Computed values

MgTa₂O₄ (space group Pnnm) was studied in HSE06, where its E_f equals -2.6 eV atom⁻¹.
Within r2SCAN+D4, PtGa₂V₂Te₇ (space group P6₃/mmc) is found to have an E_f of -0.5 eV atom⁻¹.
Within r2SCAN+D4, Cd₂Te₃I₂Br₂ (space group P3̄m1) is found to have an E_f of -0.5 eV atom⁻¹.
Within r2SCAN, WN₂ (space group P6̄m2) is found to have an E_f of -0.4 eV atom⁻¹.
BeSiSe₃ (space group Cmc2₁) (ISPIN = 1) was studied in r2SCAN+rVV10, where its E_f equals -0.6 eV atom⁻¹.
Within r2SCAN, Co₄Al₂O₉ (space group P3̄c1) is found to have an E_f of -2.0 eV atom⁻¹.
Within HSE06, BaAgTiNbO₆ (space group F4̄3m) is found to have an E_f of -2.6 eV atom⁻¹.
Within r2SCAN, CuAu-type CuGaSe₂ is found to have an E_f of -0.6 eV atom⁻¹. When CuGaSe2 (I-42d) is measured, the formation enthalpy is -316.6 kJ/mol, or -0.8203 eV/atom.
Na₄AuO (space group Cmcm) was studied in optB86b-vdW, where its E_f equals -0.7 eV atom⁻¹.
Within r2SCAN+rVV10, CuAsTe₂ (space group Cc) is found to have an E_f of 0.1 eV atom⁻¹.
AcZrNbO₆ (space group C2/m) was studied in PBE0, where its E_f equals -3.4 eV atom⁻¹.
GaRuO₄ (space group Cmmm) was studied in r2SCAN, where its E_f equals -1.4 eV atom⁻¹.
La₂O₂Se (space group I4/mmm) was studied in r2SCAN, where its E_f equals -3.4 eV atom⁻¹.
ordered Hg₀.₅Zn₀.₅Se₀.₅S₀.₅ (space group R3m) was studied in HSE06+D3, where its E_f equals -0.6 eV atom⁻¹.
MgZnBr4 (space group I41cd) was studied in r2SCAN, where its E_f equals -1.3 eV atom⁻¹.
MgBeTe₂ (space group P4̄m2) was studied in r2SCAN+rVV10, where its E_f equals -0.7 eV atom⁻¹.